compound  symmetry  system  functional  remark  E<sub>f</sub> [eV]
In5Ga3P8  Cm  neutral O interstitial, 32-atom cell, from the pure elements  HSE  doubtful: it includes the strain energy of another functional's geometry  -1.53
ordered LaSe0.5S0.5Te2  -  neutral V_La defect (next to 4 S, 1 Se and 4 Te) in a sheet, vs. pure elements, 32 atoms/cell  r2SCAN+SOC  doubtful: it includes the strain energy of another functional's geometry  7.05
In<sub>3</sub>Ga<sub>3</sub>AlSb<sub>7</sub>  Cm  In<sub>i</sub><sup>×</sup>, 42-atom cell, from the pure elements  GGA-PBEsol  doubtful  1.31
Hf7TiC8  P4/mmm  neutral C vacancy (site 2 of 4), 32-atom cell, from the pure elements  HSE  doubtful: it includes the strain energy of another functional's geometry  1.45
MgCoZn<sub>11</sub>  P-1  Vac<sub>Zn</sub><sup>×</sup> (next to 1 Co, 2 Mg and 9 Zn), 26-atom cell, from the pure elements  HSE  doubtful: it includes the strain energy of another functional's geometry  0.31
Hf<sub>2</sub>TiGe<sub>2</sub>  P4/mbm  Vac<sub>Hf</sub><sup>×</sup>, 30-atom cell, from the pure elements  AM05  doubtful: it includes the strain energy of another functional's geometry  3.50
Zr4CuGa  I422  neutral Zr-on-Ga antisite, 24-atom cell, from the pure elements  GGA-PBEsol  -  2.20
Mo<sub>3</sub>Cr<sub>2</sub>N<sub>5</sub>  P-6m2  C<sub>i</sub><sup>×</sup>, 40-atom cell, from the pure elements  HSE  doubtful: it includes the strain energy of another functional's geometry  3.09
In<sub>2</sub>Ga<sub>2</sub>S<sub>3</sub>Te  P3m1  Ga<sub>Te</sub><sup>×</sup>, 32-atom cell, from the pure elements  SevenNet-0 (machine-learned potential)  doubtful: it includes the strain energy of another functional's geometry  1.22
Ti5P3  P63/mcm  neutral Ti vacancy (5-fold site), 32-atom cell, P-rich  r²SCAN  -  0.17
ThNAt  P4/nmm  neutral H interstitial, 24-atom cell, from the pure elements  LDA  doubtful: it includes the strain energy of another functional's geometry  1.66
rhombohedral ScF<sub>3</sub>  R-3c  F<sub>i</sub><sup>×</sup>, 32-atom cell, Sc-rich  GGA-PBEsol  -  6.15